Calculated properties

Compound & Space group & System & Method & Remark & Result \\
\hline
V3C2 & Cmcm & (010) surface, 4.6 Å film & HSE06 & doubtful: it includes the strain energy of another functional's geometry & surface energy γ 3.9 J/m^2 \\
Ru$_{2}$AgNi$_{3}$ & Pm, no. 6 & - & HSE06 & - & magnetic moment 1.1 μ_B/atom \\
ZrMoGe & Pnma, no. 62 & (001) facet, 16.6 Å thick film & HSE06 & - & calculated band gap 0.0 eV \\
CaYO4 & Cm & (010) surface, 5.6 Å film & LDA & doubtful: it includes the strain energy of another functional's geometry & surface energy γ 1.3 J/m^2 \\
ordered InTe$_{0.375}$Se$_{0.5}$S$_{0.125}$ & P3m1, no. 156 & Br at the Se position (BrSe) (site 3 of 4), substitution level 1/12 & r2SCAN+D3(BJ)-ATM & doubtful: the moment doesn't fit the electron count, so bands are partly filled on this k-mesh & total spin moment m$_{s}$ of the cell 0.627 μ_B; largest on-site spin moment 0.037 μ_B \\
Y$_{6}$GaSb$_{2}$ & P-62m, no. 189 & (10-10) facet, 21.2 Å thick film & SG4 & - & work function φ 3.0 eV \\
GaAlS$_{3}$ & R32, no. 155 & Sb at the S position (SbS) (site 1 of 2), substitution level 1/24 & PBEsol & - & total spin moment m$_{s}$ of the cell 1 μ_B; largest on-site spin moment 0.212 μ_B \\
RbBa$_{2}$TaO$_{5}$ & Immm, no. 71 & - & HSE03 & - & calculated band gap 4.6 eV \\
Y3SnTe2 & C2/m & - & EV93 & - & electronic density of states near the Fermi level (within about 0.4 eV) 0.348 states/eV per atom \\
Cs$_{2}$RuO$_{2}$Cl$_{4}$ & I4/mmm, no. 139 & (100) facet, 14.5 Å thick film & HSE06 & - & CBM depth below vacuum 4.6 eV \\
K$_{2}$Cr$_{2}$O$_{7}$ & C2/c, no. 15 & S at the Cr position (SCr), substitution level 1/8 & r²SCAN & - & calculated largest E$_{g}$ near the Fermi energy 2.771 eV; calculated energy of the lowest unoccupied state relative to the highest occupied state 2.771 eV \\
BaBi$_{3}$ & Pm-3m, no. 221 & - & HSE06 & - & calculated band gap 0.0 eV \\
AgCoF$_{4}$ & Cmmm, no. 65 & (010) facet, 3.6 Å thick film & r²SCAN & not the ground state & valence band maximum below the vacuum level 7.2 eV \\
CuHg$_{2}$BS$_{4}$ & I-4, no. 82 & Zn at the Hg position (ZnHg) (site 1 of 2), substitution level 1/8 & r²SCAN & - & calculated largest E$_{g}$ near the Fermi energy 0.561 eV; calculated energy of the lowest unoccupied state relative to the highest occupied state 0.561 eV \\
Mn$_{3}$Fe$_{4}$ & I4/mmm, no. 139 & (101) facet, 8.2 Å thick film & r²SCAN & doubtful: the cells may differ in a second way, such as a distortion that only some of them made, so their differences needn't come from the stated change & surface energy γ 1.5 J/m^2 \\
ScHf$_{4}$Rh$_{5}$ & P4/mmm, no. 123 & - & r²SCAN & - & unit-cell parameter a 3.264 Å; c-axis length 16.10 Å; crystal density 12.33 g cm⁻³; mean nearest-neighbor separation 2.803 Å; separation of the closest pair of atoms 2.781 Å \\
ordered Cs$_{0.5}$Rb$_{0.5}$BrF$_{6}$ & R-3m, no. 166 & - & PET-MAD-S 1.6 (machine-learned potential) & - & shear modulus (VRH average) 5.39 GPa; E$_{Hill}$ 14.58 GPa; elastic tensor component C$_{11}$ 33.73 GPa; elastic tensor component C$_{12}$ 12.95 GPa; elastic tensor component C$_{13}$ 5.17 GPa; elastic tensor component C$_{33}$ 35.01 GPa \\
ZrMo$_{2}$SiC$_{4}$ & P3m1, no. 156 & - & r²SCAN & - & electronic density of states near the Fermi level (within about 0.4 eV) 0.353 states/eV per atom \\
CoAuCu$_{4}$Sn$_{6}$ & C2/m, no. 12 & - & r²SCAN & - & electronic density of states near the Fermi level (within about 0.4 eV) 0.380 states/eV per atom \\
Rh$_{2}$AgZn$_{3}$ & P4/mmm, no. 123 & (101) facet, 11.5 Å thick film & HISS & - & calculated band gap 0.0 eV \\
MnAl$_{2}$Ge & Cmcm, no. 63 & - & PET-OMat-S (machine-learned potential) & - & K$_{0}$ 119 GPa \\
In$_{5}$Se$_{8}$ & I-4m2, no. 119 & Sc at the In position (ScIn) (6-fold site), substitution level 1/10 & r²SCAN & - & unit-cell parameter a 7.926 Å; c-axis length 11.22 Å; ⟨d$_{NN}$⟩ (dopant site, 6-fold coordination) 2.727 Å; ΔV/V (per-atom volumes) -1.068 % \\
PdCuIn$_{4}$ & I422, no. 97 & (100) facet, 6.6 Å thick film & PBEsol & doubtful & electronic density of states near the Fermi level (within about 0.2 eV) 0.448 states/eV per atom \\
ordered TiIn$_{0.8}$Al$_{0.2}$ & P4/mmm, no. 123 & (101) facet, 8.7 Å thick film & HSE12s & - & electronic density of states near the Fermi level (within about 0.2 eV) 0.553 states/eV per atom \\